DFT results

HSE predicts that a (110)-oriented surface of MoO3 (Cmcm) (outermost layer O, subsurface Mo, from the bulk band edges) has an ionisation energy of 8.63 eV. In experiments on MoO3 (Pnma), the ionisation energy is 9.5 eV.

r²SCAN gives a (100)-oriented surface of Tm2Pt (Pnma) (outermost layer half a layer of Tm, subsurface Tm and Pt) a work function of 2.83 eV.

r²SCAN gives a (011)-oriented surface of BaMg5Ag2 (Immm) (outermost layer Ba, subsurface Mg) a work function of 2.21 eV.

r²SCAN gives a (010)-oriented surface of ZnMoO4 (P-1) (outermost layer O, subsurface 2 O and Mo) a surface energy γ of 0.53 J m⁻².

r²SCAN predicts that the (100) surface of Y2Pt (Pnma) (ending in Y over Y and Pt) has a mean tensile surface stress (τ_11 + τ_22)/2 of 2.1 N/m.

r²SCAN gives a (110)-oriented surface of ZrF4 (P2_1/c) (outermost layer half a layer of F, subsurface F, half a layer of F and F) an occupied surface-state energy relative to the VBM of 0.57 eV and a mean tensile surface stress (τ_11 + τ_22)/2 of 0.0 N/m.

r2SCAN+rVV10 predicts that a (111)-oriented surface of double perovskite Cs2LiLuCl6 (outermost layer half a layer of Li, subsurface CsCl3) has a surface energy γ of 0.29 J m⁻².

HSE predicts that a random solid solution of CdZnSe (Cd fraction 0.114) (P6_3mc) has a theoretical bandgap energy of 2.37 eV.

r2SCAN+U gives a random solid solution of BaMo0.25Zr0.75O3 (Pm-3m) a mean nearest-neighbor Mo–O bond distance of 2.06 Å and a mean nearest-neighbor Zr–O bond distance of 2.10 Å.

DD-RSH-CAM predicts that an As-on-N antisite defect in Mg2AsN3 (Cmc2_1) (site multiplicity 8, Wyckoff letter b, coordinates 0.15, 0.19, 0.41) (remark: further charges may be stable) has a (0/2-) transition level above the valence band of 4.49 eV and a (0/2-) transition level below the conduction band of 0.46 eV.

r²SCAN predicts that a (11-20)-oriented surface of La3PdAg2In3 (P-62m) (outermost layer half a layer of In, subsurface PdAg2 and, on the other side, outermost layer half a layer of In, subsurface In) has an averaged surface energy E_surf of 1.04 J m⁻² and a mean surface stress (f_xx + f_yy)/2 (tension positive) of 0.6 N/m.

r2SCAN+rVV10 gives Ti2TeSe3 (C2/m) a monolayer thickness excluding van der Waals radii of 3.67 Å, a bulk layer spacing d of 6.32 Å and a shortest interlayer contact distance d_min of 3.69 Å.

r²SCAN gives PX-phase PbTiO3 a distance between the nearest titanium and oxygen atoms of 1.77 Å and a distance between the nearest lead and oxygen atoms of 2.23 Å.

r2SCAN+U predicts that a neutral Ti vacancy in Magnéli phase Ti6O11 (P-1) (site 2i at 0.18 0.3 0.07, Ti-rich) (remark: Another defect let the crystal relax to a form that is 1 meV per atom lower, so the crystal is unstable at 0 K) has an E_form of 3.50 eV.

r²SCAN gives a (10-10)-oriented surface of Fe2P-type Pt2Ge (outermost layer Pt, subsurface Ge, Pt and Pt2Ge) a work function of 5.05 eV.

r²SCAN gives a (010)-oriented surface of Sr2YRhO6 (P2_1/c) (outermost layer O, subsurface O and Sr) an atom-projected moment m of the Rh atoms closest to the surface of 0.82 μB.

DD-RSH-CAM gives Li incorporated on the Mg sublattice in wurtzite-derived MgGeN2 (remark: further charges may be stable) a (0/-) acceptor level above the valence band of 1.50 eV and a (0/-) acceptor level below the conduction band of 3.35 eV.

r²SCAN gives a (10-11)-oriented surface of MnCu4In (P6_3mc) (outermost layer half a layer of Cu, subsurface 2 Cu and In and, on the other side, outermost layer half a layer of Cu, subsurface 2 Cu and Mn) an averaged surface energy E_surf of 1.56 J m⁻² and a mean surface stress (f_xx + f_yy)/2 (tension positive) of 1.3 N/m.

HSE gives the (110) surface of Y3TaO7 (C2221) (ending in O over 2 O, from the bulk band edges) an ionisation energy of 7.04 eV.

r2SCAN with HSE06 band edges predicts that N on Se's site in Mg2ZnSe2S (Cmc21) (in the growth that favours it most) (remark: further charges may be stable) has a formation energy at the VBM for charge state +1 of 3.18 eV, a formation energy at the VBM for charge state 0 of 2.69 eV and a formation energy at the VBM for charge state -1 of 3.57 eV.

HSE predicts that the (01-11) surface of CaZn2N2 (P-3m1) (ending in N over CaZn2, from the bulk band edges) has an electron affinity (EA) of 1.38 eV.

r2SCAN with HSE06 band edges predicts that Br on Se's site in FeSe2 (Pa-3) (in the growth that favours it most) has an E_form (E_F at midgap) of 1.51 eV.

HSE predicts that a (210)-oriented surface of rock salt NaCl (Fm-3m) (outermost layer NaCl, subsurface NaCl, from the bulk band edges) has an ionisation energy of 7.61 eV. As measured, NaCl (Fm-3m) has an ionisation energy of 9 eV.

HSE gives Br incorporated on the S sublattice in SrS3 (P-42_1m) (on the 4e position, fractional coordinates 0.18, 0.68, 0.47) a (+/0) donor level above the valence band of 0.74 eV, a (+/0) donor level below the conduction band of 1.84 eV, a (0/-) acceptor level above the valence band of 1.35 eV and a (0/-) acceptor level below the conduction band of 1.24 eV.

r²SCAN gives the (001) surface of Ge5Si11 (Cm) (ending in half a plane of Ge over Ge and Ge, from the bulk band edges) an electron affinity (EA) of 3.87 eV.

r2SCAN with HSE06 band edges predicts that V on Sr's site in Ba4SrO5 (I4/m) (remark: further charges may be stable) has a number of unpaired electrons (q = +3) of 0.00, a number of unpaired electrons (q = +2) of 1 and a number of unpaired electrons (q = +1) of 2.

r2SCAN with HSE06 band edges gives Zr incorporated on the Lu sublattice in Lu2Ge2O7 (P-1) (Wyckoff 2i, x = 0.24, y = 0.84, z = 0.84, growth conditions giving the defect its lowest formation energy) (remark: further charges may be stable) a formation energy at the VBM for charge state +1 of -2.72 eV.

HSE gives the (001) surface of Sr2Ga2S5 (Pbca) (ending in Sr over S, from the bulk band edges) an ionisation energy of 5.10 eV.

r2SCAN with HSE06 band edges gives interstitial Cd in MgCdO2 (R-3m) (remark: further charges may be stable) a (2+/0) transition level above the valence band of 2.81 eV and a (2+/0) transition level below the conduction band of 0.12 eV.

r²SCAN gives a (101)-oriented surface of weberite-type Ag2Te2O7 (outermost layer half a layer of O, subsurface 2 O and 2 O and, on the other side, outermost layer half a layer of O, subsurface O) an averaged surface energy E_surf of 1.00 J m⁻² and a mean surface stress (f_xx + f_yy)/2 (tension positive) of 0.4 N/m.

r²SCAN predicts that the (0001) surface of Ba2CaSi2O6 (R-3m) (ending in Si over Ba, from the bulk band edges) has an electron affinity (EA) of 1.51 eV.

HSE predicts that the (010) surface of Mg2MnTe3 (Cc) (ending in Mg2Te2 over MgMnTe2, from the bulk band edges) has an electron affinity (EA) of 3.02 eV.